With LDA, we obtain for hexagonal NiSe (P6₃/mmc, hexagonal) (remark: doubtful: it includes the strain energy of another functional's geometry) a heat of formation of -0.2 eV atom⁻¹. In experiments on NiSe (phase not stated), the formation enthalpy is -14.7 kcal/mol (precipitated).
With PBEsol+D3, we obtain for rutile-type CaBr₂ (0 0 1) (film thickness 8.8 Å) an E_vac − E_CBM of 2.3 eV.